Simulation summary

[GGA-PBEsol] Mg2STe (space group P3m1), +1% biaxial strain in the (0001) plane: lattice constant a = 4.336 Å, lattice constant c = 13.64 Å, density = 3.115 g/cm³, mean distance to the nearest neighbour = 2.556 Å, shortest distance from Te to its first shell of neighbours = 2.717 Å, longest distance from Te to its first shell of neighbours = 2.816 Å
[HSE06@PBE] SnGeS4 (space group P2/m): theoretical smallest direct gap = 1.762 eV
[PBE+D3(BJ)] Sb2S3, sheet: ionization potential = 5.5 eV
[GGA-PBE] Sn6As3I2Cl (space group C2/m): density of states within about 0.4 eV of the Fermi level = 0.145 states/eV per atom
[GGA-PBE] Ta₂HfSi₆ (space group C222): density of states within about 0.2 eV of the Fermi level = 0.217 states/eV per atom
[BLYP] SnGe₇Si₄ (space group P3m1), (0001) plane strained biaxially by +2%: volume = 26 Å³ per atom
[GGA-PBE] CoNiSi₂ (space group P4/mmm): volume = 11 Å³ per atom
[MACE-MPA-0 (machine-learned potential)] ScAg₃C (space group Pm3̄m): formation energy = 0.6 eV per atom
[optB88-vdW] ZrTaCSi (space group R3m): density of states within about 0.2 eV of the Fermi level = 0.688 states/eV per atom, mean Fermi velocity = 3.740 10⁵ m/s
[EAM (force field)] Zr₃Ta₂ (space group P3m1) (remark: doubtful: it relaxed to a cell whose proportions differ from the given one's by over 8%): volume = 21 Å³ per atom
[PET-OMat-S (machine-learned potential)] AlVC2 (space group P3m1), -1% uniaxial strain along [0001]: volume = 11 Å³ per atom
[SevenNet-0 (machine-learned potential)] Si₃C (space group P4̄m2), +3.6% (001) biaxial strain, out-of-plane dimension fixed (remark: doubtful: it relaxed to a cell whose proportions differ from the given one's by over 8%): energy relative to the unstrained cell = 24.84 meV/atom, mean in-plane stress, positive in tension = 7.246 GPa
[GGA-PBEsol] La₈Te (space group P6̄2m), (112̄0) plane strained biaxially by +3%: lattice constant a = 9.734 Å, lattice constant c = 3.943 Å, density = 6.549 g/cm³, mean distance to the nearest neighbour = 3.387 Å, shortest distance from Te to its first shell of neighbours = 3.223 Å, longest distance from Te to its first shell of neighbours = 3.943 Å
[GW (G₀W₀@PBE)] In₄P₃As (space group Amm2): theoretical smallest direct gap = 0.583 eV
[GGA-PBEsol] SnWO5 (space group Pm): theoretical band gap = 0.3 eV
[BLYP] Bi₇Sb (space group R3m), -1% [0001] uniaxial strain (remark: doubtful: it relaxed to a cell whose proportions differ from the given one's by over 8%): volume = 42 Å³ per atom
[PBE+D3(BJ)] gold dioxide (space group Cmcm), (001) plane strained biaxially by -1.5%: density = 9.474 g/cm³
[LDA] elemental selenium (space group P3₁21): shear modulus (Hill average) = 25.21 GPa, Young's modulus (Hill average) = 62.24 GPa, elastic constant C11 = 52.41 GPa, elastic constant C12 = 15.23 GPa, elastic constant C13 = 36.59 GPa [measured: Se (amorphous): shear modulus 3.7 GPa, Young's modulus 10 GPa]
[PBE+D3(BJ)] W₄S₅Se₃ (space group P3m1): density = 8.570 g/cm³, mean distance to the nearest neighbour = 2.451 Å, lattice constant a = 3.199 Å, lattice constant c = 24.76 Å, mean distance from the W site to its 6 nearest neighbours = 2.456 Å
[GGA-PBEsol] MgHg3ZnTe5 (space group Imm2), +1.5% biaxial strain in the (100) plane, other dimensions held: mean distance to the nearest neighbour = 2.785 Å, shortest distance from Zn to its first shell of neighbours = 2.687 Å, longest distance from Zn to its first shell of neighbours = 2.702 Å
[GGA-PBEsol] PtPdHg2 (space group C2/m): theoretical band gap = 0.0 eV
[MACE-MPA-0 (machine-learned potential)] CoPdNi2Ge4 (space group Pm): shear modulus (Hill average) = 53.78 GPa, Young's modulus (Hill average) = 141.5 GPa, Poisson's ratio (Hill average) = 0.315, longitudinal speed of sound in a polycrystal = 4.892 km/s, transverse speed of sound in a polycrystal = 2.541 km/s, elastic Debye temperature = 348.9 K
[GGA-PBEsol] InGa₂Sb₃ (space group P3m1), P = 1.5 GPa: lattice constant a = 4.373 Å, lattice constant c = 10.76 Å, density = 5.775 g/cm³, mean distance to the nearest neighbour = 2.649 Å
[LDA] NbMoN2 (space group P-3m1), +3% biaxial strain in the (11-20) plane, other dimensions held: theoretical band gap = 0.0 eV